Task: estimate the r2SCAN meta-GGA result for triclinic Ni13Ga2 (P-1).
Answer: ⟨q_Bader⟩(Ni) -0.06 e and ⟨q_Bader⟩(Ga) 0.41 e

Q: What does r2SCAN meta-GGA give for orthorhombic tungstic oxide (P2_12_12_1)?
A: The ⟨q_Bader⟩(W) is 3.18 e and the ⟨q_Bader⟩(O) is -1.06 e.